Simulation summary

Cl12Mn5Na2 in P2/m; r²SCAN+U+rVV10 (remark: the magnetic order is undecided); total magnetic moment per atom 1.32 μB per atom